{"compound": "Cl-modified Mo(110) (7.2 Cl nm⁻² added to the bare surface)", "system": "recoil ejection of MoCl2 from the surface, kick along the outward normal to the group MoCl2 as a whole with ligands that it shared with its neighbours, which has 10 Mo-Mo and 4 Cl-Mo bonds to the surface and whose Mo lies 1.90 Å below the highest atom, 0.84 nm² cell at 0 K", "method": "r²SCAN", "remark": "this method missed its lab check on differences between elements' cohesive energies", "unrelaxed removal energy of neutral MoCl₂ (all atoms fixed) [eV]": 10.29}
{"compound": "TiN(100), N→O substituted (2.8 nm⁻²), from the bare surface", "system": "recoil ejection of TiO2 from the surface, outward-normal kick to the whole TiO₂ group incl. shared ligands, 3 Ti-N and 8 O-Ti bonds to the surface, Ti 0.22 Å below the highest atom, 0.71 nm² cell, 0 K", "method": "RPBE on r2SCAN geometries", "remark": "not checked against measurements", "unrelaxed removal energy of neutral TiO₂ (all atoms fixed) [eV]": 13.99}
{"compound": "fluorine-modified germanium (100) (starting surface: clean, p(2×2) asymmetric dimers, amount added: 9.4 atoms/nm²)", "system": "recoil ejection of F from the surface, fluorine at the very top of the slab, attached through 1 F–Ge bond, recoiling perpendicularly outward, 0 K, 1.28 nm² cell", "method": "RPBE on r2SCAN geometries", "remark": "the same calculation in r2SCAN missed its lab check on differences between elements' cohesive energies", "unrelaxed binding energy of F (cost of removal as a neutral atom, all atoms fixed) [eV]": 4.66}
{"compound": "GaN(101̄0) with one NH₂ on each top Ga and one H on each top N", "system": "recoil ejection of Ga(NH2) from the surface, 0.99 nm² cell, 0 K, initial velocity along the outward normal given to the whole Ga(NH₂) unit, which is anchored by 3 Ga-N bonds and whose Ga sits 2.47 Å below the top atom", "method": "r²SCAN", "remark": "not checked against measurements", "unrelaxed removal energy of neutral Ga(NH₂) (all atoms fixed) [eV]": 7.41}
{"compound": "hydroxylated α-Al2O3(0001), with 15.3 bridging OH per nm², then modified (OH replaced by Br: 0.7 per nm²)", "system": "recoil ejection of Br from the surface, bromine at the very top of the slab, attached through 1 Br–Al bond, recoiling perpendicularly outward, 0 K, 1.37 nm² cell", "method": "RPBE on r2SCAN geometries", "remark": "not checked against measurements", "unrelaxed binding energy of Br (cost of removal as a neutral atom, all atoms fixed) [eV]": 4.23}
{"compound": "rearranged form of fluorinated wurtzite ZnO(10-10), with F", "system": "recoil ejection of O from the surface, O atom held by 3 O-Zn bonds to the surface, 1.73 Å below the outermost atom, recoil direction 25° from the outward normal with random open azimuth, 1.34 nm² cell, 0 K", "method": "r2SCAN+rVV10 on r2SCAN geometries", "remark": "not checked against measurements", "unrelaxed binding energy of O (cost of removal as a neutral atom, all atoms fixed) [eV]": 6.77}
{"compound": "AlN(0001), with three F for every four top Al atoms", "system": "recoil ejection of AlF from the surface, kick along the outward normal to the group AlF as a whole, which has 3 Al-N bonds to the surface and whose Al lies 1.67 Å below the highest atom, 1.00 nm² cell at 0 K", "method": "r2SCAN+rVV10 on r2SCAN geometries", "remark": "not checked against measurements", "unrelaxed removal energy of neutral AlF (all atoms fixed) [eV]": 9.72}
{"compound": "(1̄11) surface of monoclinic HfO₂, originally clean, then dosed with 1.5 HF per nm²", "system": "recoil ejection of F from the surface, primary knock-on atom F, 0.07 Å deeper than the outermost atom, 1 F–Hf bond to the slab, directed along the normal toward vacuum, 1.31 nm² cell, 0 K", "method": "r²SCAN", "remark": "not checked against measurements", "unrelaxed binding energy of F (cost of removal as a neutral atom, all atoms fixed) [eV]": 7.25}
{"compound": "4H-SiC(0001) (H-covered, one H atop each uppermost Si)", "system": "recoil ejection of SiH from the surface, kick 25° from the outward normal at a random open azimuth to the group SiH as a whole, which has 3 Si-C bonds to the surface and whose Si lies 1.49 Å below the highest atom, 0.98 nm² cell at 0 K", "method": "HSE06 on r2SCAN geometries", "remark": "not checked against measurements", "unrelaxed removal energy of neutral SiH (all atoms fixed) [eV]": 10.54}
{"compound": "bare NiSi(010), in the setting Pnma, whose b is the shortest axis", "system": "recoil ejection of Si from the surface, kick along the outward normal to the Si atom, which has 4 Si-Ni and 1 Si-Si bonds to the surface and lies 0.01 Å below the highest atom, 1.13 nm² cell at 0 K", "method": "r²SCAN", "remark": "not checked against measurements", "unrelaxed binding energy of Si (cost of removal as a neutral atom, all atoms fixed) [eV]": 6.17}
{"compound": "reconstructed amorphous InGaZnO₄ with OH", "system": "recoil ejection of Ga from the surface, Ga recoil perpendicular to and away from the surface, site 1.74 Å below the outermost atom, 4 Ga–O surface bonds, cell area 1.16 nm², 0 K", "method": "r2SCAN+rVV10 on r2SCAN geometries", "remark": "not checked against measurements; a learned potential made the glass", "unrelaxed binding energy of Ga (cost of removal as a neutral atom, all atoms fixed) [eV]": 11.73}
{"compound": "monolayer MoS₂ decorated with Cl at 2.9 per nm²", "system": "recoil ejection of Cl from the surface, Cl recoil perpendicular to and away from the surface, site 4.29 Å below the outermost atom, 2 Cl–Mo surface bonds, cell area 1.40 nm², 0 K", "method": "r²SCAN", "remark": "not checked against measurements", "unrelaxed binding energy of Cl (cost of removal as a neutral atom, all atoms fixed) [eV]": 3.49}
{"compound": "Si(110), with one H on each top Si atom", "system": "recoil ejection of H from the surface, kick 25° from the outward normal at a random open azimuth to the H atom, which has 1 H-Si bond to the surface and is outermost, 1.25 nm² cell at 0 K", "method": "r2SCAN+rVV10 on r2SCAN geometries", "remark": "the same calculation in r2SCAN missed its lab check on differences between elements' cohesive energies", "unrelaxed binding energy of H (cost of removal as a neutral atom, all atoms fixed) [eV]": 3.50}
{"compound": "Si0.5Ge0.5(100)-(2×1), with one H on each dimer atom, then modified (H replaced by Cl: 3.3 per nm²)", "system": "recoil ejection of Cl from the surface, kick along the outward normal to the Cl atom, which has 1 Cl-Si bond to the surface and is outermost, 1.22 nm² cell at 0 K", "method": "r2SCAN+rVV10 on r2SCAN geometries", "remark": "not checked against measurements", "unrelaxed binding energy of Cl (cost of removal as a neutral atom, all atoms fixed) [eV]": 4.25}
{"compound": "H-modified W(110) (7.1 H nm⁻² added to the bare surface)", "system": "recoil ejection of WH from the surface, whole WH group kicked away from the surface along its normal, ligands shared with neighbours included, 10 W-W, 2 W-H and 2 H-W surface bonds, W 1.07 Å below the topmost atom, 0.85 nm² slab cell at 0 K", "method": "PBEsol on r2SCAN geometries", "remark": "the same calculation in r2SCAN missed its lab check on differences between elements' cohesive energies", "unrelaxed removal energy of neutral WH (all atoms fixed) [eV]": 11.79}
{"compound": "Cl-modified Al(110) (8.9 Cl nm⁻² added to the bare surface)", "system": "recoil ejection of AlCl2 from the surface, 0.90 nm² cell, 0 K, initial velocity along the outward normal given to the whole AlCl₂ unit, which is anchored by 2 Al-Cl bonds and whose Al sits 1.66 Å below the top atom", "method": "RPBE on r2SCAN geometries", "remark": "the same calculation in r2SCAN missed its lab check on differences between elements' cohesive energies", "unrelaxed removal energy of neutral AlCl₂ (all atoms fixed) [eV]": 2.75}